At the DFT-PBEsol level, Al4PSbAs2 [I-4] (+1.6% biaxial strain in the (001) plane) shows an out-of-plane strain ε⊥ for the (001) orientation of -1.676 %.

At the DFT-PBEsol level, La2GeSiO7 [No. 8] shows an average distance from the La site to its 6 nearest neighbors of 2.406 angstrom.

At the PBE+D3(BJ) level, InS [No. 194] (in the InSe lattice) shows an elastic tensor component C13 of 1.87 GPa, an elastic tensor component C33 of 5.67 GPa and an elastic tensor component C44 of 5.20 GPa.

According to DFT-PBE, CdZn5O6 [P3m1] (-1% biaxial strain in the (0001) plane) has a strain energy per atom of 1.509 meV per atom and a mean in-plane stress σ∥ (positive = tensile) of -1.878 GPa.

According to GLLB-SC, WMoS2Se2 [No. 187] (remark: doubtful) has a directional harmonic mean hole mass ⟨1/mh*⟩⁻¹ of 0.772 m0.

At the DFT (LDA) level, BaCdPF [No. 129] ((001)-plane biaxial strain: +1.5%) shows an out-of-plane strain ε⊥ for the (001) orientation of -1.728 %.

At the CHGNet 0.3.0 (machine-learned potential) level, lead-tin yellow type I (Pb2SnO4) [No. 135] ((100)-plane biaxial strain: +2.4%) shows a volume per atom of 19 Å^3/atom.

According to DFT (LDA), HfSnTiN3 [No. 156] has a computed band gap of 0.0 eV.

At the PBE+D3 level, CuBiSe2 [No. 59] ((010)-plane biaxial strain: +0.8%) shows a mean density of states in a window of roughly ±0.2 eV centred on EF of 0.235 states/eV per atom.

At the PET-OMat-S (machine-learned potential) level, omega-Ta (remark: without LO-TO splitting) shows a highest Γ-point phonon frequency of 144 cm-1.

At the GLLB-SC level, SnPtS4 [C2/m] (+1.5% biaxial strain in the (001) plane) shows a directional harmonic mean hole mass ⟨1/mh*⟩⁻¹ of 0.687 m0.

According to PBEsol+D3(BJ), NaLaSn2O6 [No. 123] (12 GPa) has a computed lowest direct band-gap energy E_dir of 2.405 eV.